DFT results

LDA run on hexagonal CoAg (P-6m2) finished: net magnetic moment μ = 0.84 Bohr magnetons per atom